DFT results

CoRh3Bi4S4 [R3] by DFT (PBEsol) (remark: doubtful: the gap is so narrow that the bands may be inverted) => mean electron effective mass 0.56 electron masses
KAlTe2 [P42/m], +3% biaxial strain in the (001) plane by SOGGA => mean electron effective mass 0.72 electron masses
Pb2ScBiO6 [R-3], +1.5% uniaxial strain along [0001], other dimensions held by HSE06 hybrid DFT => mean electron effective mass 0.55 electron masses
α-cristobalite silicon(IV) oxide [P4_12_12] by rMS-RPBEl => mean electron effective mass 0.56 electron masses [observed: SiO2 (amorphous): electron mass 0.5 m_e (film, tunnelling effective mass, thermally grown thin oxide, Fowler-Nordheim tunnelling)]
SrSnF6 [R-3m] by vdW-DF2 => mean electron effective mass 0.61 electron masses
RbYBiH [R3m] by TASK => mean electron effective mass 1.50 electron masses
C9H8ClNO3 [P-1], at 3 GPa by HSE06+D3 => mean electron effective mass 2.55 electron masses
La2MoO6 [I-42m], at 12 GPa by DFT (PBEsol) (remark: doubtful) => mean electron effective mass 1.08 electron masses
CsInMo2O8 [P-3m1] by LAK => mean electron effective mass 3.07 electron masses
n-decane (C10H22) by r2SCAN+D3(BJ) => mean electron effective mass 2.63 electron masses
AgScSiSe4 [I-4] by r2SCAN-L => mean electron effective mass 0.85 electron masses
C10H6Tl2F4N4 [C2/m] by PBEsol+D3 => mean electron effective mass 2.93 electron masses
MgBi2O4 [C2/m] by PBEsol+D3(BJ) (remark: doubtful) => mean electron effective mass 0.61 electron masses
theta-aluminum(III) oxide, +2.25% shear strain between [100] and [010] by WC (remark: doubtful: the differences between the cells may be largely numerical noise or rounding) => mean electron effective mass 0.38 electron masses
LuBiC3N6 [R3] by mTASK => mean electron effective mass 1.03 electron masses
Ag2HfSO6 [Fm-3m] by HLE17 => mean electron effective mass 0.53 electron masses
stannic sulfide (SnS2) [Fd-3m] by PBEsol+D3(BJ) => mean electron effective mass 0.36 electron masses
Rb2UO4 [Cmmm] by r2SCAN meta-GGA (remark: doubtful) => mean electron effective mass 7.50 electron masses
cadmium monosulfide (CdS) [R3m], +3% uniaxial strain along [1-100], other dimensions held by DFT (PBEsol) => mean electron effective mass 0.11 electron masses [observed: unstrained CdS (wurtzite, zincblende): electron mass 0.21 m_e (300 K)]
SbAlI6 [C2/m] by rev-vdW-DF2 => mean electron effective mass 0.99 electron masses
La3TiO4Cl5 [Pnma], -2% biaxial strain in the (100) plane by r2SCAN meta-GGA => mean electron effective mass 2.30 electron masses
KLiZn3O4 [Cm], +1% biaxial strain in the (001) plane by r2SCAN meta-GGA => mean electron effective mass 0.32 electron masses
C5FeSe5 [C2/c], +2% biaxial strain in the (100) plane by DFT-LDA => mean electron effective mass 3.13 electron masses
C10H12N4O5S [P1] by HSE06+D3 (remark: doubtful) => mean electron effective mass 6.59 electron masses
C14H8Se2 [P2_1/c] by r2SCAN+D3(BJ) (remark: doubtful: two programs disagree under rVV10) => mean electron effective mass 2.16 electron masses
CdZrN2 [I4_1/amd] by WC => mean electron effective mass 0.22 electron masses
ZnSc2SnO6 [R3] by DFT (PBEsol) => mean electron effective mass 0.44 electron masses
NbSeSH [R3m], -4.5% uniaxial strain along [11-20], other dimensions held by DFT-LDA (remark: doubtful) => mean electron effective mass 0.58 electron masses
Ca2AlNbO6 [Fm-3m] by r2SCAN meta-GGA => mean electron effective mass 0.86 electron masses
Sr3HfMn2O9 [P-3m1] by r2SCAN meta-GGA (remark: doubtful) => mean electron effective mass 0.59 electron masses
Zr2N2BrI [Pmm2] by r2SCAN+D3(BJ) => mean electron effective mass 0.47 electron masses
CO2 [P42/mnm], at 1.5 GPa by HSE06+D3 => mean electron effective mass 0.71 electron masses